Q: What does MACE-MPA-0 (machine-learned potential) give for TiPdSi2 [Pmn21]?
A: The volume is 14.2 Å³ per atom.